Calculated properties

Within r2SCAN+rVV10, tetragonal AgCd₂GaS₄ (001) (I4̄2m) is found to have a surface energy of 0.69 J/m2.
AgAuAl2O4 (P-6m2) was studied in DFT (r2SCAN), where its shear modulus equals 68 GPa and its Young's modulus equals 182 GPa.